First-principles data

When sulvanite-type TaCu3Te4 is calculated with a calculation of effective masses (r2SCAN on HSE06's structure, without spin-orbit coupling), the average hole effective mass is 0.617 m_e, the DOS effective mass of electrons m_de is 2.408 m_e, the smallest principal value of the conduction-band effective mass tensor is 1.06 m_e, the maximum directional electron effective mass is 1.06 m_e, the energy separation to the next conduction band at the CBM is 0.53 eV and the hole DOS mass is 1.403 m_e.

We ran r2SCAN+rVV10, averaged at 300 K on NaSH (P4mm) and found that its average hole effective mass is 1.44 m_e.

We ran r2SCAN, averaged at 300 K on GaCaSrSbO6 (R3) and found that its average hole effective mass is 1.85 m_e.

We ran r2SCAN+rVV10, averaged at 300 K on SrCa2Sb2 (P-3m1) and found that its average hole effective mass is 0.65 m_e.

When GaGeP (Pmn21) is calculated with r2SCAN, averaged at 300 K, the average hole effective mass is 0.23 m_e.

We ran a calculation of effective masses (r2SCAN on HSE06's structure, without spin-orbit coupling) on ordered LiGa0.5Al0.5O2 (P2/m) and found that its average hole effective mass is 2.53 m_e, its DOS effective mass of electrons m_de is 0.51 m_e, its smallest principal value of the conduction-band effective mass tensor is 0.42 m_e, its maximum directional electron effective mass is 0.75 m_e, its energy separation to the next conduction band at the CBM is 2.60 eV and its hole DOS mass is 7.63 m_e.

We ran r2SCAN, averaged at 300 K on Ge3Te2Se (P3m1) and found that its average hole effective mass is 0.37 m_e.

We ran r2SCAN+rVV10, averaged at 300 K on Au3TlS2 (P-3m1) and found that its average hole effective mass is 0.62 m_e.

When ilmenite-type SnCaO3 is calculated with r2SCAN, averaged at 300 K, the average hole effective mass is 3.63 m_e.

When InTlCl2 (Pmmn) is calculated with r2SCAN+rVV10, averaged at 300 K, the average hole effective mass is 0.47 m_e.

We ran r2SCAN+rVV10, averaged at 300 K on CaMgGe (Pnma) and found that its average hole effective mass is 0.30 m_e.

We ran r2SCAN, averaged at 300 K on Sr6Si2NH (I4/m) and found that its average hole effective mass is 0.34 m_e.

When AlSbO4 (Pnc2) is calculated with a calculation of effective masses (r2SCAN on HSE06's structure, without spin-orbit coupling), the average hole effective mass is 2.67 m_e, the DOS effective mass of electrons m_de is 0.34 m_e, the smallest principal value of the conduction-band effective mass tensor is 0.32 m_e, the maximum directional electron effective mass is 0.36 m_e, the energy separation to the next conduction band at the CBM is 3.44 eV and the hole DOS mass is 4.76 m_e.

When Li8GeO6 (C2) is calculated with a calculation of effective masses (r2SCAN on HSE06's structure, without spin-orbit coupling), the average hole effective mass is 4.66 m_e, the DOS effective mass of electrons m_de is 0.68 m_e, the smallest principal value of the conduction-band effective mass tensor is 0.63 m_e, the maximum directional electron effective mass is 0.78 m_e, the energy separation to the next conduction band at the CBM is 1.48 eV and the hole DOS mass is 10.05 m_e.

We ran r2SCAN+D4, averaged at 300 K on CuI-IV and found that its average hole effective mass is 1.43 m_e. When CuI (γ, F-43m) is measured, the hole mass is 1.4 m_e.

When CsSn2Br5 (I4/mcm) is calculated with r2SCAN+rVV10, averaged at 300 K, the average hole effective mass is 2.82 m_e.